Calculated properties

## AgBa₂O₆I in R-3, Te incorporated on the I sublattice (TeI), site fraction 1/4
r2SCAN+D3(BJ) results
remark: doubtful
net spin moment of the cell: 0.407 μB
largest spin moment on one atom: 0.103 μB

## Mg3In2O6 in R3m, Pb substituting for In (5-fold site), 1 in 6
DFT (LDA) results
remark: doubtful: the cells may differ in a second way, such as a distortion that only some of them made, so their differences needn't come from the stated change
net spin moment of the cell: 0.124 μB
largest spin moment on one atom: 0.053 μB

## CaCuAs in P31m, Co substituting for Cu, 1 in 9
DFT-r2SCAN results
net spin moment of the cell: 2 μB
largest spin moment on one atom: 1.821 μB

## lithia (Li₂O) in Fm-3m, Cd incorporated on the Li sublattice (CdLi), site fraction 1/32
DFT-r2SCAN results
net spin moment of the cell: 1 μB
largest spin moment on one atom: 0.127 μB

## cadmium orthostannate (Cd₂SnO₄) in Pbam, Al incorporated on the Sn sublattice (AlSn), site fraction 1/4
r2SCAN+rVV10 results
net spin moment of the cell: 1 μB
largest spin moment on one atom: 0.183 μB

## fergusonite yttrium orthoniobate in C2/c, Mn incorporated on the Nb sublattice (MnNb), site fraction 1/4
DFT-r2SCAN results
net spin moment of the cell: 2 μB
largest spin moment on one atom: 1.604 μB

## AuO in P2₁/c, N incorporated on the O sublattice (NO), site fraction 1/16
DFT-PBEsol results
remark: doubtful: the moment doesn't fit the electron count, so bands are partly filled on this k-mesh
net spin moment of the cell: 0.889 μB
largest spin moment on one atom: 0.468 μB

## potassium tantalum oxide (KTaO₃) in Cmmm, neutral Ta-site vacancy (VTa), 40-atom simulation cell
DFT-r2SCAN results
net spin moment of the cell: 1 μB
largest spin moment on one atom: 0.316 μB